Computed values

In2IBr (#12) by r²SCAN+D3(BJ) (remark: doubtful: it relaxed to a cell whose proportions differ from the given one's by over 8%) -> theoretical minimum vertical band gap 0.073 eV
Sc3RuIr2Al3 (#189) by vdW-DF-cx (remark: doubtful) -> near-Fermi-level density of states (DOS, window half-width ≈ 0.2 eV) 0.776 states/eV per atom
CrSnO2 (P63/mmc), spins parallel by HSE06 hybrid DFT -> near-Fermi-level density of states (DOS, window half-width ≈ 0.4 eV) 0.073 states/eV per atom, spin polarisation near the Fermi level 1.51 %, largest atomic spin magnetic moment 2.912 μ_B
Ni12AlAgCu2 (#2), +1.5% biaxial strain in the (010) plane by r2SCAN meta-GGA -> magnetic moment per atom 0.42 μB per atom
Y2AgZn4Ga3 (P-4m2) by HSE06 hybrid DFT -> near-Fermi-level density of states (DOS, window half-width ≈ 0.2 eV) 0.283 states/eV per atom, shear modulus (VRH average) 42.98 GPa, VRH Young's modulus 109.5 GPa, C11 133.3 GPa, C12 45.00 GPa, C13 58.86 GPa
FePdNi6 (#123) by DFT-LDA -> orbital magnetic moment of the most magnetic element 0.056 μ_B, Poisson's ratio νH in the Hill approximation 0.314, speed of sound (longitudinal, polycrystalline) 6.218 km/s, vt (polycrystal) 3.236 km/s, Debye temperature ΘD from the average sound velocity 489.3 K
Sr5Ba (#123) by HSE06 hybrid DFT -> near-Fermi-level density of states (DOS, window half-width ≈ 0.2 eV) 0.987 states/eV per atom
IrRuNi4Al6 (#107) by r2SCAN meta-GGA -> near-Fermi-level density of states (DOS, window half-width ≈ 0.4 eV) 0.388 states/eV per atom, shear modulus (VRH average) 98.11 GPa, VRH Young's modulus 251.9 GPa, C11 338.2 GPa, C12 86.20 GPa, C13 161.0 GPa
Fe2AlB2 (Cmmm), +2.4% biaxial strain in the (001) plane by DFT (PBEsol) -> first-shell Al bond distance (max.) 2.328 angstrom, strain perpendicular to the (001) plane -2.144 %
C6Cl4O2 (#14), +3% biaxial strain in the (001) plane by DFT-LDA -> theoretical VBM–CBM gap 1.52 eV
Tl2NaSmCl6 (Fm-3m) by SCAN+rVV10 -> E_f -1.79 eV atom⁻¹
GaAlAs2 (P-4m2) by AM05 -> hole effective mass (harmonic mean over directions) 0.158 m₀
ZnAl2GeO6 (#164) by HSE06+D3(BJ) -> theoretical minimum vertical band gap 0.638 eV
AgCu3Zn4 (#123), -0.75% uniaxial strain along [001] by r²SCAN+D3(BJ) (remark: doubtful: the k-mesh, or the interpolation on it, may be too coarse) -> total energy per atom referenced to zero strain 0.174 meV/atom, tension-positive uniaxial stress -0.672 GPa
CaLu2O4 (#227) by r2SCAN meta-GGA -> Poisson's ratio νH in the Hill approximation 0.324, speed of sound (longitudinal, polycrystalline) 5.226 km/s, vt (polycrystal) 2.668 km/s, Debye temperature ΘD from the average sound velocity 360.1 K
Cd2Hg2STe3 (#156) by SevenNet-0 (machine-learned potential) -> V/N 34.2 Å³/atom
BaEuIrZn6 (P3m1) by PET-OMat-S (machine-learned potential) (remark: doubtful: it relaxed to a cell whose proportions differ from the given one's by over 8%) -> shear modulus (VRH average) 13.30 GPa, VRH Young's modulus 36.15 GPa, C11 59.46 GPa, C12 20.97 GPa, C13 42.12 GPa, C33 78.76 GPa
MgZn2Te3 (#9) by r2SCAN meta-GGA -> theoretical VBM–CBM gap 2.15 eV
CaAu3Ga (#107), on the lattice of SrAu3Ga by DFT (PBEsol) -> theoretical VBM–CBM gap 0.00 eV
Ca2VO4 (#122), spins ferromagnetic by SCAN+rVV10 -> magnetic moment per atom 0.14 μB per atom
HfPdP (P-62m) by DFT-LDA -> near-Fermi-level density of states (DOS, window half-width ≈ 0.2 eV) 0.542 states/eV per atom
CaPb2Hf3O9 (#65) by DFT (PBEsol) -> V/N 13.8 Å³/atom
SrPdFeBi2 (F222) by r2SCAN meta-GGA -> magnetic moment per atom 0.00 μB per atom
Cd2ZnSSe2 (Cmc21), +1.2% uniaxial strain along [100] by HSE06 hybrid DFT -> theoretical VBM–CBM gap 2.01 eV
Co2Pt2PdNi (P4mm), -1.5% biaxial strain in the (001) plane by DFT-LDA -> magnetic moment per atom 0.87 μB per atom
Nb2ZrGeO8 (#121) by MACE-MPA-0 (machine-learned potential) (remark: without LO-TO splitting) -> highest phonon wavenumber at q = 0 (without LO–TO splitting) 667 cm⁻¹
Fe6In2SnSb (#187), spins ferromagnetic by EV93 -> magnetic moment per atom 1.42 μB per atom
TaNb2BiO10 (Cm), at 8 GPa by DFT (PBEsol) -> V/N 12.5 Å³/atom
LiLa2FeO6 (R-3) by HISS (remark: not the ground state) -> hole effective mass (harmonic mean over directions) 1.445 m₀, largest atomic spin magnetic moment 2.818 μ_B
In2ScAl5N8 (Cm) by DFT (PBEsol) -> V/N 12.0 Å³/atom
BiBr2I (#12) by HSE06+D3 -> theoretical minimum vertical band gap 3.321 eV, shear modulus (VRH average) 3.96 GPa, VRH Young's modulus 10.31 GPa, Poisson's ratio νH in the Hill approximation 0.301
Cu2UF6 (P321) by PBEsol+SOC (remark: doubtful) -> theoretical VBM–CBM gap 0.00 eV